Computed values

With ωB97M-V//r2SCAN+rVV10, we obtain for the reaction Sn* + 4 F* + pyridine(g) → Sn vacancy + SnF4(py)(g) (py = pyridine) at a top Sn atom (originally bonded to 6 F) on (001)-oriented SnF4 surface (1.65 nm² supercell) (remark: not checked against measurements) a ΔE_overall per atom removed of 2.93 eV. Calculations on L12 Al3Sc (orientation-averaged, single crystal, diffuse surface scattering (p = 0)) with PBEsol + a Boltzmann size-effect model (remark: not checked against measurements; its bulk resistivity comes from a calculation that missed its lab check) yield an electrical resistivity as a 5 nm thin film at 295 K of 17.6 μΩ·cm, an electrical resistivity as a 10 nm thin film at 295 K of 12.3 μΩ·cm, an electrical resistivity as a 20 nm thin film at 295 K of 9.31 μΩ·cm and an electrical resistivity as a 50 nm thin film at 295 K of 7.38 μΩ·cm. With r2SCAN+rVV10, we obtain for a free-standing Hf0.5Zr0.5O2 slab (parent phase: polar orthorhombic Pca21, orientation: (111), cation layers: 5) (polar c axis, alternating Hf/Zr planes, 1 × (O → 2 F) per 45 Å² surface cell on each side) (remark: not checked against measurements) a mean cation q_Bader (cation layer 1 from the +P face) of 2.67 e, a mean cation q_Bader (cation layer 2 from the +P face) of 2.67 e, a mean cation q_Bader (cation layer 3 from the +P face) of 2.67 e, a mean cation q_Bader (cation layer 4 from the +P face) of 2.68 e and a mean cation q_Bader (cation layer 5 from the +P face) of 2.68 e. With DFT (r2SCAN), we obtain for HfO2 in the polar orthorhombic Pca2_1 structure with Gd replacing 12.5% and Ce replacing 6.25% of the cations, charge-balanced by vacancies on 3.12% of the O sites (0 GPa, Hf26Gd4Ce2O62 quasirandom supercell, single configuration) (remark: not checked against measurements; the polar phase is strongly distorted) a tr(ε∞)/3 of 4.77.